{"formula": "CdAl4As4Te", "sg": "R3m", "case": "in the unit cell of CdAl4P4Te", "xc": "PET-OMAD-S (machine-learned potential)", "remark": "without LO-TO splitting", "highest-frequency Γ mode without LO–TO splitting [cm-1]": 397}
{"formula": "orthorhombic zirconium molybdate", "xc": "PBEsol", "remark": "without LO-TO splitting", "highest-frequency Γ mode without LO–TO splitting [cm-1]": 998}
{"formula": "MgZn4SeTe4", "sg": "Imm2", "case": "uniaxial strain ε = +2.4% along [001]", "xc": "r2SCAN", "remark": "without LO-TO splitting", "highest-frequency Γ mode without LO–TO splitting [cm-1]": 304}
{"formula": "MoCo", "sg": "P4/mmm", "case": "+1% biaxial strain in the (001) plane", "xc": "HSE06", "remark": "without LO-TO splitting", "highest-frequency Γ mode without LO–TO splitting [cm-1]": 246}
{"formula": "Na2TiO3", "sg": "Imm2", "xc": "PET-MAD-S 1.6 (machine-learned potential)", "remark": "without LO-TO splitting", "highest-frequency Γ mode without LO–TO splitting [cm-1]": 776}
{"formula": "AgTeF6", "sg": "Fm-3m", "case": "biaxially strained by +0.8% in the (111) plane", "xc": "r2SCAN", "remark": "without LO-TO splitting", "highest-frequency Γ mode without LO–TO splitting [cm-1]": 460}
{"formula": "Ga5AlP4As2", "sg": "P3m1", "case": "uniaxial strain ε = -2% along [11-20]", "xc": "GFN1-xTB (tight binding)", "remark": "without LO-TO splitting", "highest-frequency Γ mode without LO–TO splitting [cm-1]": 386}
{"formula": "Mo4W3Al", "sg": "Pmmm", "xc": "EAM (force field)", "remark": "without LO-TO splitting", "highest-frequency Γ mode without LO–TO splitting [cm-1]": 301}
{"formula": "Pt3Al", "sg": "Pm-3m", "case": "biaxially strained by -1.6% in the (110) plane", "xc": "HSE06", "remark": "without LO-TO splitting", "highest-frequency Γ mode without LO–TO splitting [cm-1]": 233}
{"formula": "Cr2FeAl", "sg": "Pmmm", "xc": "PBEsol", "remark": "doubtful; without LO-TO splitting", "highest-frequency Γ mode without LO–TO splitting [cm-1]": 437}
{"formula": "KLiCu2Br4", "sg": "I222", "case": "ε = +1% along [010], all other strain components zero", "xc": "PBEsol+D3", "remark": "without LO-TO splitting", "highest-frequency Γ mode without LO–TO splitting [cm-1]": 351}
{"formula": "WRh2Cu", "sg": "I4/mmm", "xc": "PET-OMat-S (machine-learned potential)", "remark": "without LO-TO splitting", "highest-frequency Γ mode without LO–TO splitting [cm-1]": 229}